Calculated properties

DFT (LDA) predicts that stannite copper cadmium tin sulphide (I-42m, tetragonal) (cell parameters taken from Cu2ZnSnS4) has a calculated band gap of 0.22 eV. As measured, unstrained Cu2CdSnS4 (tetragonal, I-42m) has a band gap of 1.38 eV.

GW (G0W0@PBE) predicts that cubic perovskite strontium zirconium trioxide has a calculated band gap of 4.94 eV.

GFN1-xTB (tight binding) predicts that 3R-WS2 (R3m) (+0.8% uniaxial strain along [11-20]) has a calculated band gap of 1.75 eV. In experiments on unstrained WS2 (3R, R3m), the optical gap is 2.07 eV.

GW (G0W0@PBE) predicts that scandium orthotantalate (Cmmm, orthorhombic) ((100) biaxial strain, ε = -2%) has a calculated band gap of 4.12 eV.